DFT results

According to HSE06 hybrid DFT, Ca on W's site in free-standing monolayer 2H-WSe2 (remark: such sites, shapes and spins missed their lab check) has a Bader charge of the Ca atom (charge -1) of 1.33 e, a distance from the Ca atom to its nearest neighbour, Se (charge -2) of 2.72 Å and a Bader charge of the Ca atom (charge -2) of 1.32 e.